{"formula": "orthorhombic Cs₂TeSe₂", "sg": "Cmc2₁, orthorhombic", "case": "(130) surface plane", "xc": "r2SCAN+rVV10", "E_surf [J/m^2]": 0.32}
{"formula": "tetragonal CsTlCu₂Ge₂Se₆", "sg": "P4cc, tetragonal", "case": "(100) surface plane", "xc": "r²SCAN", "E_surf [J/m^2]": 0.13}
{"formula": "orthorhombic TiRhPt₆BeSi", "sg": "Cmmm, orthorhombic", "case": "(010) surface plane", "xc": "r²SCAN", "E_surf [J/m^2]": 1.67}
{"formula": "cubic Y₄Si₃", "sg": "I4̄3d, cubic", "case": "(411) surface plane", "xc": "r²SCAN", "E_surf [J/m^2]": 1.43}